Compound, Symmetry, System, Method, Remark, Surface energy [J/m^2]
CuRh2Se4, Fd-3m, (310) surface, DFT-r2SCAN, -, 0.82
magnesium niobium oxide Mg₅Nb₃O₁₂, "R3c, no. 161", (011̄2) surface plane, DFT-PBEsol, -, 1.15
Zr3O3N2, Cmcm, (023) surface, DFT-r2SCAN, -, 1.18
AlTe₂I(011) slab, "I2₁2₁2₁, no. 24", -, DFT-r2SCAN, -, 0.09
Co-Rh compound Co₇Rh, "Fm3̄m, no. 225", (110) surface plane, DFT-r2SCAN, -, 2.53
titanium manganese gallium carbide Ti₂Mn₂GaC₃, "P6₃/mmc, no. 194", (101̄1) surface plane, DFT-r2SCAN, -, 1.99
Ta-Os-Au compound Ta₂₄Os₅Au₃, "Im3̄, no. 204", (111) surface plane, DFT-r2SCAN, -, 3.00
calcium platinum silicide Ca₅PtSi₂, "I4/mcm, no. 140", (211) surface plane, DFT-PBEsol, -, 0.73
sodium lithium mercury oxide NaLiHgO₂, "P4/nmm, no. 129", (101) surface plane, DFT-r2SCAN, -, 0.17
scandium niobium boride ScNb₃B₈, "P6/mmm, no. 191", (202̄1) surface plane, DFT-r2SCAN, -, 2.32
tungsten rhenium carbide WRe₃C₂, "P6̄m2, no. 187", (101̄2) surface plane, DFT-r2SCAN, -, 3.85
α-MnTe, P63/mmc, (10-11) surface, r2SCAN+rVV10, -, 0.65
wurtzite AgBr(213̄0) slab, "P6₃mc, no. 186", -, DFT-r2SCAN, perhaps lowered by a distortion, 0.08
ZrNbO₃N(111̄) slab, "P2₁, no. 4", -, DFT-r2SCAN, -, 1.35
Cd2Nb2O6F, Fd-3m, (211) surface, DFT-r2SCAN, perhaps lowered by a distortion, 0.81
SnPO₃Cl₃(100) slab, "P1̄, no. 2", -, DFT-r2SCAN, -, 0.13
Ag₄TeO₅(211) slab, "I4̄m2, no. 119", -, DFT-r2SCAN, may be polar, 0.63
SmCo2Be2, I4/mmm, (103) surface, DFT-r2SCAN, -, 1.61
copper gold tin germanide Cu₅AuSnGe, "Pmm2, no. 25", (101) surface plane, DFT-r2SCAN, -, 1.06
MgScV₂MoN₅(0001) slab, "P6₃mc, no. 186", -, DFT-PBEsol, -, 2.22
KBa₃Ir₂NbO₁₂(0001) slab, "R3m, no. 160", -, DFT-r2SCAN, -, 0.47
titanium manganese cobalt silicide TiMn₃Co₈Si₄, "Pm3̄m, no. 221", (210) surface plane, DFT-r2SCAN, -, 2.69
Th3P4-type Sm₃S₄(211) slab, -, -, DFT-r2SCAN, -, 0.70
Sc-Hg-Sn compound ScHg₂Sn, "I4/mmm, no. 139", (110) surface plane, r2SCAN+rVV10, -, 0.82
SnTeS₄(011̄4) slab, "P3̄m1, no. 164", -, r2SCAN+rVV10, -, 0.33
tungsten oxide WO₃, "P6₃, no. 173", (101̄0) surface plane, DFT-r2SCAN, -, 0.61
Mg-Mn-Zn compound MgMn₂Zn, "Fm3̄m, no. 225", (210) surface plane, DFT-r2SCAN, -, 1.34
lead nickel oxide PbNiO₃, "Fd3̄m, no. 227", (111) surface plane, DFT-r2SCAN, perhaps lowered by a distortion, 0.45
Na2CeO3, C2/c, (101) surface, DFT-r2SCAN, -, 0.61
Sc-Hf-Ni compound ScHf₂Ni₉, "R3̄m, no. 166", "(011̄2) surface plane, nonmagnetic calculation", DFT-PBEsol, -, 2.44
GeSiO4, P2/c, (110) surface, DFT-r2SCAN, -, 1.50
Mn-Fe-Pd compound MnFe₂Pd, "Immm, no. 71", (101) surface plane, DFT-r2SCAN, -, 2.03